First-principles data

## Rb3MnO4 (rubidium manganese oxide) in I-42m
DFT (PBE) results
calculated density: 3.59 g/cm³
cohesive energy: 3.99 eV atom⁻¹

## half-Heusler ScPdSb
r2SCAN+rVV10 results
calculated density: 7.19 g/cm³
E_hull (compound itself excluded from the hull): -187 meV atom⁻¹
cohesive energy: 4.96 eV atom⁻¹

## MgNi2H6 (magnesium nickel hydride) in Fd-3m
DFT (r2SCAN) results
highest magnetic moment on any atom: 0.28 μ_B
magnetization: 0.16 T
absolute spin polarisation at the Fermi level: 30 %
energy by which FM order is favored over the best competing order: 7.3 meV per magnetic atom

## cubic Laves phase LuIr2
DFT (r2SCAN) results
calculated density: 17.88 g/cm³
cohesive energy: 7.07 eV atom⁻¹
electronic DOS g(EF): 0.55 per eV per atom

## Mo3GeSi5 in I4mm
DFT (r2SCAN) results
formation enthalpy: -0.40 eV atom⁻¹

## intermetallic Os2TaAl in Fm-3m
DFT (r2SCAN) results
formation enthalpy: -0.65 eV atom⁻¹

## YMnO3 in P21/m
r2SCAN+U results
calculated VBM–CBM gap: 1.80 eV
lab value: YMnO3 (hexagonal, P63cm): optical gap = 1.28 eV (single crystal, 298 K, absorption edge)

## LaMgAuSb2 (lanthanum magnesium gold antimonide) in P3m1
r2SCAN+rVV10 results
net magnetic moment μ: 0.00 μB per atom